Compound  Symmetry  Case  Method  Remark  Result
bare InP (110) surface  -  reaction SbH3(g) → SbH2* + H* (dissociative adsorption; SbH2 goes to the In atom and H to the P atom) at two bonded surface atoms (bare In and bare P), A_cell = 1.47 nm²  r²SCAN+rVV10  -  zero-point correction to the activation barrier (from the adsorbed state) -0.09 eV; zero-point correction to the transition-state energy (relative to the separated reactants) -0.04 eV; zero-point correction to the adsorption energy before reaction 0.05 eV; zero-point correction to the reaction energy (from the separated reactants to the product) 0.06 eV
the reaction Mo(acac)3* → Mo(CH3C(O)CC(CH3)O)(acac)2* + H* on Mo(110) precovered with 3.4 C2H5 per nm²  -  1.75 nm² cell, acac: acetylacetonate  rev-vdW-DF2  this method missed its lab check on clean surfaces' barriers  activation barrier from the adsorbed reactant 0.21 eV; energy of the transition state relative to the gas-phase reactant -3.65 eV; energy of the transition state less that on the clean surface, both relative to the gas 2.54 eV
V_O plus 2 N replacing 2 neighboring O, near the a-Al₂O₃/a-InGaZnO₄ heterointerface  -  in the amorphous InGaZnO₄, 6.4 Å away from interface 1  HISS  one site in one model; includes a wider rearrangement of the stack; an unsure charge correction; the same calculation in HSE06 missed its lab check  transition level above valence band of amorphous InGaZnO4 (+5/+4) 1.63 eV
V_O plus 2 N replacing 2 neighboring O, near the a-SiO₂/a-InGaZnO₄ heterointerface  -  in the amorphous SiO₂, 1.6 Å away from interface 1  hybrid DFT (HSE06)  one site in one model  net spin moment (charge state +2) 0.00 μB
aqueous oxidation of the Si-Si bond of Si(AsH2)(SiH3)(OH)-SiH3 (a cluster model of silicon with arsenic) by H2O2  -  with 3 extra water molecules treated explicitly, 1 mol L⁻¹ etchant, oxidation via a multistep mechanism  ωB97M-V/SMD//B3LYP-D4  this method missed its lab check; the change with temperature is unreliable  Gibbs energy barrier at 80 °C (largest rise from the reactants or any minimum reached first) 103.6 kJ/mol; log10 of the Eyring rate per bond in s⁻¹ (80 °C, 1 mol/L of etchant) -2.4
SiHCl(NH₂)₂ + NH₃ → SiH(NH₂)₃ + HCl protolysis transition state in the gas phase  -  step 1 of 2 on the singlet surface  ωB97X-D3(BJ)  -  magnitude of the imaginary frequency 102 cm-1; total Hirshfeld charge on the first reactant's atoms -0.33 e
α-cristobalite SiO₂(101) slab bearing 4.9 single silanols (≡Si-OH) per square nanometer of surface  -  band of the O-H stretch of OH bonded to Si (one mode per cell) at the reacting site before the step O-SiMe3* + ZnEt2 → O-ZnEt* + SiMe3Et (earlier: SiMe3(NMe2) binds at O-H and loses NMe2 as HNMe2), 1.6 nm² per periodic cell  r²SCAN+rVV10  -  mean length of the stretching bonds 0.963 Å; Cartesian force constant between the bond's two atoms (along the bond) 48.9 eV/Å²
short-circuited capacitor of tetragonal P4mm KNbO₃(001) with VN(001) electrodes  -  17 cation planes thick, ending in KO, rock-salt VN strained to fit the film, started as one domain, polarity named as it started  r²SCAN+rVV10  not checked against measurements; the film split into two opposed domains, so its polarization and field are only means  out-of-plane strain in the film's middle (relative to the bulk at the same in-plane lattice) -0.8 %
rutile germania  -  missing O atom paired with a Cl-for-O substitution, minimum-energy geometry along the jump path  DFT (PBEsol)  the pair may not be bound; a rival form or path lies close; not checked against measurements  relaxation volume (charge +3, Fermi level at the valence band top) 16.2 Å³; relaxation volume (charge +3, Fermi level at the conduction band bottom) 41.0 Å³
isolated Ru adatom on Cu(111) covered with 0.25 ML of Cl  -  -  r²SCAN+rVV10  the added element's arrangement is assumed  distance to the nearest Cl atom (at the easiest hop's saddle) 2.38 Å; height above the clean surface's outermost atom (at the easiest hop's saddle) 0.16 Å; Bader charge (at the easiest hop's saddle) 0.64 e; magnitude of its Hirshfeld spin moment (at the easiest hop's saddle) 2.28 μB
clean Ir(111)  -  reaction OMe* → O* + CH3* (ligand's decomposition on a metal; following MeOH → OMe* + H), in-plane supercell area 1.02 nm²  transition-state theory on r²SCAN+rVV10  not checked against measurements  log10 of the rate constant of crossing the barrier in s⁻¹ (from the start of the path, 100 °C) -5.7; log10 of the rate constant of crossing the barrier in s⁻¹ (from the start of the path, 200 °C) -1.7; log10 of the rate constant of crossing the barrier in s⁻¹ (from the start of the path, 300 °C) 0.9; log10 of the rate constant of crossing the barrier in s⁻¹ (from the start of the path, 400 °C) 2.7
2H-MoTe2  P63/mmc  Sc on Mo's site, with the pure elements as reservoirs  hybrid DFT (HSE06)  a hybrid suits this metal reservoir poorly; not checked against measurements  formation energy with Fermi level in mid gap -0.99 eV; most stable charge with Fermi level in mid gap -1 e; formation energy with Fermi level at valence band top (charge 0) -0.79 eV; formation energy with Fermi level at valence band top (charge -1) -0.38 eV; formation energy with Fermi level at valence band top (charge -2) 0.39 eV; formation energy with Fermi level at valence band top (charge -3) 1.60 eV
N₂H₄* → NH₂NH* + H* on Ru(0001) precovered with 11.8 F/nm²  -  slab cell with a surface area of 1.02 nm²  rev-vdW-DF2  this method missed its lab check on clean surfaces' barriers; the barrier may be too high, as the path starts above the reactants' lowest state; any barrier to entering the layer is left out  energy of the transition state relative to the gas-phase reactant -0.78 eV
c-boron nitride  -  C-for-N substitution paired with a C-for-N substitution, charge +1, spin 1/2, about C2v symmetry, nucleus: B with 3 N at 1.56 to 1.57 Å and 1 C at 1.57 Å, 1.57 Å from the atom with the most spin, mean of 4 alike  hybrid DFT (HSE06)  -  quadrupole coupling eQVzz/h of ¹¹B -1.02 MHz; field-gradient asymmetry η 0.12; net spin on the atom (in its Voronoi cell) 0.003 electrons; net s spin on the atom (in its PAW sphere) -0.001 electrons; net p spin on the atom (in its PAW sphere) 0.002 electrons
pristine AlN(101̄0)  -  ordered monolayer of the thiol C12H10S (R-SH → RS* + H*, R = biphenyl-4-yl, H* on a surface anion), molecules packed at 4.32 per nm², 2 to a cell  rev-vdW-DF2  -  mean number of bonds to the surface 1.5 per molecule; mean bond length from the molecule's S to the surface's Al 2.41 Å
Si vacancy near the Si₃N₄/Si(111) interface  -  Si side of interface 1, 7.0 Å in, site bound to 4 Si  hybrid DFT (HSE06)  one site in one model; this method missed its lab check  transition level above valence band of Si (0/-1) 0.82 eV; transition level below conduction band of Si (0/-1) 0.31 eV; transition level above valence band of amorphous Si3N4 (0/-1) 2.26 eV; transition level below conduction band of amorphous Si3N4 (0/-1) 2.18 eV
amorphous gallium zinc oxide with an atomic Ga:Zn ratio of 1:5  -  Ga atom (neighbours O at 1.83, 1.83 and 1.85 Å; H at 1.61 Å; nearest metal Zn at 2.89 Å; 1.61 Å from the defect) at an O vacancy holding two H (charge +2; as one H on metal and a hydroxyl; the missing O was bonded to 1 Ga and 3 Zn; nearest metals Ga at 1.8 Å, Zn at 1.9 Å, Zn at 2.5 Å, Ga at 3.2 Å and Zn at 3.2 Å)  LAK ΔSCF on r²SCAN geometries  not checked against measurements; a learned potential made the glass; without the cell's charged background, about 0.2 eV higher per unit of positive charge  core-level Ga 2p binding-energy shift (relative to its element's mean in the defect-free film) 0.39 eV
amorphous Ga-Zn oxide (Ga:Zn = 5:1)  -  O atom (bonded to 1 Ga and 2 Zn; 3.90 Å from the defect) at interstitial H (charge +1; as a hydroxyl; nearest metals Ga at 2.3 Å, Ga at 2.5 Å, Zn at 2.6 Å, Ga at 2.6 Å and Zn at 3.1 Å)  LAK on r²SCAN geometries  such values missed their lab check; a learned potential made the glass  quadrupole coupling C_Q of ¹⁷O 4.41 MHz
hydroxylated α-Al2O3(0001), with 15.3 bridging OH per nm²  -  reaction O-Ti(OiPr)3* + H2O → O-Ti(OH)(OiPr)2* + iPrOH (co-reactant's ligand exchange; following O-H* + Ti(OiPr)4 → O-Ti(OiPr)3* + iPrOH; the grafted Ti is bonded to one O and two OH of the surface), 1.37 nm² cell  transition-state theory on r²SCAN+rVV10  this method missed its lab check on barriers  log10 of the rate constant of crossing the barrier in s⁻¹ (from the adsorbed state, 300 °C) 3.3; log10 of the rate constant of crossing the barrier in s⁻¹ (from the adsorbed state, 400 °C) 4.6
reaction AlCl* → Al* + Cl* on Al/Rh-terminated RhAl(110) precovered with 5.9 Cl per nm²  -  slab cell with a surface area of 1.01 nm²  rev-vdW-DF2  this method missed its lab check on clean surfaces' barriers; any barrier to entering the layer is left out; only an estimate, as no saddle converged  energy of the transition state relative to the gas-phase reactant -1.04 eV
amorphous Ga-Zn oxide (Ga:Zn = 1:2)  -  O atom (bonded to 4 Zn; 3.02 Å from the defect) at interstitial H (charge -1; as H on metal; nearest metals Ga at 1.6 Å, Zn at 1.7 Å, Zn at 2.8 Å, Ga at 3.1 Å and Zn at 3.4 Å)  HSE06 on r²SCAN geometries  such values missed their lab check; a learned potential made the glass; usually not the lowest form at this charge; includes a lasting rearrangement of the glass; the sign means little, as η is near 1  quadrupole coupling C_Q of ¹⁷O -2.00 MHz
product complex for the gas-phase ligand-exchange reaction TaF₅ + GeH₄ → TaHF₄ + GeH₃F  -  S = 0  PW6B95-D3(BJ)//ωB97X-D3(BJ)  not checked against measurements  enthalpy at 298 K relative to the separated reactants 68.1 kJ/mol
Tl-doped AlN (P63mc, 2.78% of Al sites substituted, 1.3×10²¹ cm⁻³)  -  periodic dopants in the neutral charge state, lattice vectors of the r2SCAN-relaxed undoped host, spin-orbit effects omitted  HSE06 on r²SCAN geometries  not checked against measurements  shift of the valence band edge on doping (aligned at the host's cores) 0.045 eV; spectral weight kept by the valence band edge 82 %; share of the valence band edge on Tl 3.7 %; shift of the conduction band edge on doping (aligned at the host's cores) -0.633 eV; spectral weight kept by the conduction band edge 63 %; share of the conduction band edge on Tl 28 %
MgZnO₂ (Pmc2₁) with 3.12% Sb on the Zn site, 6.6×10²⁰ Sb atoms/cm³  -  ordered alloy, periodic array of neutral dopants, at the undoped r2SCAN lattice, a competing form, site symmetry m  DFT (r2SCAN)  not checked against measurements  energy relative to the preferred form with site symmetry m 0.00 eV; mean nearest-neighbor distance of Sb 2.139 Å; shortest nearest-neighbor distance of Sb 2.118 Å; longest nearest-neighbor distance of Sb 2.179 Å; displacement of Sb from the lattice site 0.09 Å
elementary reaction SiH₃CH₃* → SiH₂CH₃* + H* on the Si-terminated (111) surface of C54-phase TiSi₂ at a preadsorbed Ti coverage of 17.6 nm⁻²  -  slab cell with a surface area of 1.36 nm²  harmonic transition-state theory on RPBE//rev-vdW-DF2  the program warned about an electronic state  log10 of the reaction probability per collision from the gas (300 °C) 0.0
gaseous n-C6H14  -  name: hexane  binary-encounter-Bethe (BEB) theory on G0W0 levels//ωB97X-D3(BJ)  not checked against measurements  total electron-impact ionization cross section at 100 eV 17.3 Å²; total electron-impact ionization cross section at 200 eV 13.6 Å²; total electron-impact ionization cross section at 500 eV 7.88 Å²; total electron-impact ionization cross section at 1000 eV 4.75 Å²
Ge (Fd-3m) doped with 1.56 at.% substitutional Ti (6.8×10²⁰ cm⁻³)  -  periodic arrangement of neutral dopant atoms, undoped bulk r2SCAN cell dimensions, without spin-orbit coupling, E_CBM evaluated at L  LAK on r²SCAN geometries  not checked against measurements  calculated band gap of the undoped host 0.754 eV
gaseous Ga(CH3C(O)O)(C2H5)2  -  -  ωB97X-D3(BJ)  -  dipole moment 0.68 D
amorphous phase of In-Ga-Zn-O with 10:1:1 cation stoichiometry  -  In atom (bonded to 5 O at 2.03 to 2.42 Å), non-defective cell, melt-quench realization 6  LAK on r²SCAN geometries  such values missed their lab check, which had only other elements; a learned potential made the glass  quadrupole coupling C_Q of ¹¹⁵In -326 MHz
clean Co(0001) surface  -  surface Co atom (bonded to 9 Co, and to O of the adsorbate; 0.1 Å above the adsorbate-free surface's top heavy atom; one of 3 alike) beside intact adsorbed OH, areal coverage of 1.19 per square nanometer  PBEsol ΔSCF on r²SCAN+rVV10 geometries  about the mean of a spin-split line  core-level Co 2p3/2 binding-energy shift (relative to the substrate's own line) -0.16 eV
the reaction Cu(CH3C(O)CHC(CH2)O)(P(CH3)3)* → Cu(P(CH3)3)* + CH3C(O)CHC(CH2)O* on Al/Cu-terminated η2-CuAl(001) (axes b < c < a)  -  -  harmonic transition-state theory on RPBE//rev-vdW-DF2  a bond is so stretched that an adsorbate may be little more than its pieces  log10 of the forward rate constant in s⁻¹ (200 °C) 12.2; log10 of the forward rate constant in s⁻¹ (300 °C) 12.3; log10 of the forward rate constant in s⁻¹ (400 °C) 12.3
monoclinic zirconium dioxide  -  Mn-for-Zr substitution, M_tot = 3 μ_B at q = 0, M_tot = 4 μ_B at q = -1  DD-r²SCAN  -  mass-weighted displacement ΔQ between the charge states (0/-1) 2.34 amu^½ Å; largest displacement of an atom between the charge states (0/-1) 0.25 Å